When CdWF₆ (cadmium tungsten fluoride) [C2/m] is calculated with r2SCAN+U+rVV10, the in-plane hole effective mass is 10 mₑ, the density of states effective mass of holes is 5.8 mₑ, the valence-band effective DOS at 300 K is 3.5e+20 cm⁻³ and the E(VB) − E(VB−1) in the spin channel of the valence-band maximum is 0.25 eV.

When CuClF₂ [P1̄] is calculated with r2SCAN+rVV10, the in-plane hole effective mass is 1.4 mₑ, the density of states effective mass of holes is 3.7 mₑ, the valence-band effective DOS at 300 K is 1.8e+20 cm⁻³, the E(VB) − E(VB−1) in the spin channel of the valence-band maximum is 0.54 eV and the energy distance to the opposite-spin VBM is 0.01 eV.

We ran r2SCAN+rVV10 on PaBr₃ (protactinium bromide) [P1̄] and found that its in-plane hole effective mass is 2.8 mₑ, its density of states effective mass of holes is 7.3 mₑ, its valence-band effective DOS at 300 K is 4.9e+20 cm⁻³ and its E(VB) − E(VB−1) in the spin channel of the valence-band maximum is 0.21 eV.

We ran r2SCAN+U+rVV10 on CrVO2Br2 [Pmm2] and found that its in-plane hole effective mass is 2.3 mₑ, its density of states effective mass of holes is 2.0 mₑ, its valence-band effective DOS at 300 K is 7.1e+19 cm⁻³, its E(VB) − E(VB−1) in the spin channel of the valence-band maximum is 0.23 eV and its energy distance to the opposite-spin VBM is 1.13 eV.

We ran r2SCAN+rVV10 on V₂P₄S₁₃ [P1̄] and found that its in-plane hole effective mass is 6.3 mₑ, its density of states effective mass of holes is 5.4 mₑ, its valence-band effective DOS at 300 K is 3.2e+20 cm⁻³, its E(VB) − E(VB−1) in the spin channel of the valence-band maximum is 0.08 eV and its energy distance to the opposite-spin VBM is 0.02 eV.

When UBr2F2 [C2/m] is calculated with r2SCAN+rVV10, the in-plane hole effective mass is 21 mₑ, the density of states effective mass of holes is 11 mₑ, the valence-band effective DOS at 300 K is 9.7e+20 cm⁻³, the E(VB) − E(VB−1) in the spin channel of the valence-band maximum is 0.01 eV and the energy distance to the opposite-spin VBM is 1.22 eV.

We ran r2SCAN+rVV10 on EuGe₂I₆ [C2/m] and found that its in-plane hole effective mass is 8.8 mₑ, its density of states effective mass of holes is 8.5 mₑ, its valence-band effective DOS at 300 K is 6.2e+20 cm⁻³, its E(VB) − E(VB−1) in the spin channel of the valence-band maximum is 0.00 eV and its energy distance to the opposite-spin VBM is 2.09 eV.

When Fe₇Sb₁₀O₁₈Br₈ [P1̄] is calculated with r2SCAN+U+rVV10, the in-plane hole effective mass is 33 mₑ, the density of states effective mass of holes is 13 mₑ, the valence-band effective DOS at 300 K is 1.2e+21 cm⁻³, the E(VB) − E(VB−1) in the spin channel of the valence-band maximum is 0.00 eV and the energy distance to the opposite-spin VBM is 0.02 eV.

When Ca5MnBr12 [C2/m] is calculated with r2SCAN+U+rVV10, the in-plane hole effective mass is 26 mₑ, the density of states effective mass of holes is 12 mₑ, the valence-band effective DOS at 300 K is 1e+21 cm⁻³, the E(VB) − E(VB−1) in the spin channel of the valence-band maximum is 0.00 eV and the energy distance to the opposite-spin VBM is 0.23 eV.

We ran r2SCAN+U+rVV10 on CaCr2F12 [P-1] and found that its in-plane hole effective mass is 21 mₑ, its density of states effective mass of holes is 12 mₑ, its valence-band effective DOS at 300 K is 1.1e+21 cm⁻³, its E(VB) − E(VB−1) in the spin channel of the valence-band maximum is 0.04 eV and its energy distance to the opposite-spin VBM is 1.42 eV.

When CaMnCl₆ (calcium manganese chloride) [C2] is calculated with r2SCAN+U+rVV10, the in-plane hole effective mass is 7.5 mₑ, the density of states effective mass of holes is 5.8 mₑ, the valence-band effective DOS at 300 K is 3.5e+20 cm⁻³, the E(VB) − E(VB−1) in the spin channel of the valence-band maximum is 0.10 eV and the energy distance to the opposite-spin VBM is 0.06 eV.

When CaEuBr₄ (calcium europium bromide) [P2/m] is calculated with r2SCAN+rVV10, the in-plane hole effective mass is 19 mₑ, the density of states effective mass of holes is 18 mₑ, the valence-band effective DOS at 300 K is 1.9e+21 cm⁻³ and the E(VB) − E(VB−1) in the spin channel of the valence-band maximum is 0.00 eV.